Compound & Symmetry & Case & Method & ΔH_mix [meV/atom] & Interaction parameter of mixing Ω_mix [eV per shared site] & ρ [g/cm³] & Volume expansion relative to Vegard's rule [%] \\
\hline
Au3In0.5Sc0.5 & Pmmn & random alloy & r2SCAN meta-GGA & 6.1 & 0.097 & 15.33 & 0.0 \\
AgAlS1.25Se0.75 & I-42d & random alloy & r2SCAN meta-GGA & 5.2 & 0.044 & 4.34 & -0.2 \\